Calculated properties

LDA gives Ba2TiSnSe6 (Fm-3m) (remark: without LO-TO splitting) a top optical phonon of 241 cm-1.